Computed values

| Compound | Symmetry | Theory | Result | measured |
|---|---|---|---|---|
| Ti3Co3Si2Ge | P-6 | MACE-MPA-0 (machine-learned potential) | E<sub>form</sub> -0.73 eV atom⁻¹ | - |
| NiSbS | P213 | DFT (PBEsol) | unit-cell parameter a 5.857 Å; crystal density 7.025 g/cm³; mean nearest-neighbor separation 2.398 Å; minimum interatomic distance 2.329 Å | a = 5.899 Å (ullmannite, single crystal, natural mineral, Salchendorf, Siegen), density = 6.7 g/cm³ (ullmannite) |